{"formula": "Pt3AuSn8", "sg": "R-3", "case": "4.5 GPa", "xc": "PBEsol", "density of electronic states g(E) within roughly 0.4 eV on either side of the Fermi level [states/eV per atom]": 0.481}